Simulation summary

formula  system  method  result
bromine-modified silicon (100) (starting surface: clean, p(2×2) asymmetric dimers, amount added: 10.2 atoms/nm²)  recoil ejection of SiBr3 from the surface, one run with SiBr₃ recoiling as a unit at an initial 2.69 eV along the outward normal, bound to the surface by 1 Si–Si bond, its Si starting 1.15 Å below the uppermost atom, 1.18 nm² supercell at 0 K  r²SCAN molecular dynamics  maximum slab-atom displacement d_max as the SiBr₃ clears the surface 0.41 Å
Si0.5Ge0.5(100)-(2×1), with one Cl on each dimer atom  recoil ejection of GeCl from the surface, kick 50° from the outward normal at a random open azimuth to the group GeCl as a whole, which has 2 Ge-Ge and 1 Ge-Si bonds to the surface and whose Ge lies 2.05 Å below the highest atom, 1.22 nm² cell at 0 K, one trajectory after a recoil of 8.153 eV  r²SCAN molecular dynamics  maximum slab-atom displacement d_max as the GeCl clears the surface 1.12 Å